Computed values

| Formula | Symmetry | Theory | Density [g/cm³] | Energy above competing phases [meV/atom] | Cohesive energy [eV/atom] | States at Fermi level [per eV per atom] |
|---|---|---|---|---|---|---|
| orthorhombic Yb-Ga-Pb compound Yb2Ga3Pb3 | Pmmm, No. 47 | r²SCAN | 10.24 | 127 | 2.98 | 0.49 |